When an ultrathin sheet of monoclinic Pt2SSe3 in No. 6 (2 layers) is calculated with optB88-vdW (remark: doubtful), the ionization energy is 5.7 eV.